Computed values

1. InAlCa [I4/mmm]: PBEsol ρλ perpendicular to the c-axis 14.04 10⁻¹⁶ Ω m², ρ_0λ along c 23.49 10⁻¹⁶ Ω m², Poisson's ratio (Hill) 0.254, polycrystalline longitudinal sound velocity 4.417 km/s, polycrystalline shear wave velocity 2.536 km/s, elastic Debye temperature θ_D 288.5 K